First-principles data

## Ag1 Ba1 Cr1 Te3(0 0 1) surface (No. 11), 9.5 Å thick
HISS results
remark: doubtful
work function: 5.58 eV

## Mn2CoSn (F-43m), (110) surface, 4.2 Å film
PBEsol results
work function: 4.30 eV

## heazlewoodite-type trinickel diselenide(10-10) surface, 10.3 Å thick
MS1 results
work function: 4.89 eV

## Cu1 Ni1 Si1 Sr1(11-20) surface (No. 160), 4.0 Å thick
PBEsol results
work function: 3.46 eV